Simulation summary

crystal, space group, functional, formation energy from the elements [eV/atom]
chalcopyrite copper gallium sulfide, I-42d, RPBE, -0.5
KV2O4(IO3)3, Ima2, HSE06, -1.1